compound, symmetry, case, functional, remark, result
LiAg₂PS₄, I4̄2m, "Cl(S), in the growth environment that most promotes this defect", r²SCAN with HSE06 band edges, -, defect formation energy with E_F halfway between the VBM and CBM 1.49 eV
rutile GeO₂, P4₂/mnm, V(Ge)-Si(Ge) pair, DFT-HSE06, Si_Ge–v_Ge can rearrange into a lower defect; v_Ge can rearrange into a lower defect, pairing energy (isolated defects minus complex) for Fermi energy at mid-gap 0.31 eV
D03 Fe₃Co, Fm3̄m, "neutral V(Fe), lattice site 4a (0 0 0), μ_Fe at the Fe-rich limit", DFT-r2SCAN, -, energy of formation with atoms fixed at their unrelaxed positions 2.05 eV; change in net magnetisation -1.7 μ_B
Fe2TiSi, Fm-3m, "(111) surface, ending in Fe over Si and, on the other side, ending in Ti over Fe", DFT-r2SCAN, -, γ_avg 3.51 J/m2; mean tensile surface stress averaged over in-plane directions 3.5 N/m
HfFeP(100) surface, Pnma, "Hf termination above Hf and, on the other side, Fe termination above P", DFT-r2SCAN, -, γ_avg 2.34 J/m2; mean tensile surface stress averaged over in-plane directions 1.9 N/m
chalcopyrite AgAlS2, I-42d, Cr on Al's site, r²SCAN with HSE06 band edges, -, zero-phonon line energy E_ZPL for capture of a hole by the defect with charge -1 2.08 eV; reorganisation energy λ for hole capture by a centre of charge -1 0.33 eV; average phonon energy for hole capture in charge state -1 38 meV; lower bound on the Huang–Rhys factor S for hole capture in charge state -1 8.6; classical energy barrier for hole capture by multiphonon emission at charge -1 2.32 eV; peak emission energy E_em for hole capture at charge -1 (if radiative) 1.75 eV
Al₂O₃, C2/m, "V(Al)-mediated Zn(Al) diffusion, θ-phase, -4 charge state", DFT-r2SCAN, "The guest and the vacancy have formal charges of one sign, so they may repel, and be kept together only by the definition", migration barrier height along [0 1 0] 2.16 eV; highest transition-state energy among solute hops 1.70 eV; upper bound on the migration barrier in the (2 0 1̄) plane 2.68 eV; upper bound to the energy barrier for migration in three dimensions 3.02 eV
ordered Hf₀.₅Zr₀.₅O₂, Pc, "V(Hf)-Ta(Hf) pair, alloy with ordered site occupancy", PBE0, the host may rearrange around Ta_Hf–v_Hf(+1); v_Hf(0) can rearrange into a lower defect; the host may rearrange around v_Hf(0); v_Hf can rearrange into a lower defect, pairing energy (isolated defects minus complex) for Ta(Hf)• + V(Hf)× ⇌ (Ta(Hf)-V(Hf))• 0.33 eV
KCuZrSe₃, Cmcm, "Ba(K), in the growth environment that most promotes this defect", r²SCAN with HSE06 band edges, -, formation energy at the VBM for charge state +1 -0.48 eV; formation energy at the VBM for charge state 0 0.53 eV
ordered SrSe₀.₅S₀.₅(100) surface, P4/mmm, "half a layer of SrS termination above SrSe, from the bulk band edges", DFT-HSE06, -, IP 4.96 eV
VSiP, C2/m, "neutral Vac(P), at the P-rich extreme", DFT-r2SCAN, -, E_form 0.76 eV
alpha-quartz SiO2, P3221, Ga on Si's site next to interstitial H, PBE0, -, (+1/0) defect level above the top of the valence band 0.60 eV; (0/-2) defect level above the top of the valence band 6.93 eV
LiNbO3-type LiTaO₃, -, "V(O), in the growth environment that most promotes this defect", r²SCAN with HSE06 band edges, further charges may be stable, formation energy at the VBM for charge state +2 -6.24 eV; formation energy at the VBM for charge state +1 -2.01 eV; formation energy at the VBM for charge state 0 2.54 eV
beta-Mg₂Si(110) surface, -, "Mg₂Si termination above Mg₂Si, from the bulk band edges", DFT-r2SCAN, -, IP 4.03 eV
Pd₃Se₈Ta₂, Pbam, "erbium replacing palladium, 4g site at (0.14, 0.28, 0)", r²SCAN with HSE06 band edges, -, emission bandwidth at room temperature for hole capture by a center of charge 0 0.24 eV
Sc6CN2, C2/m, "(001) surface, ending in half a plane of N over Sc, Sc and N", DFT-r2SCAN, -, electron work function 3.46 eV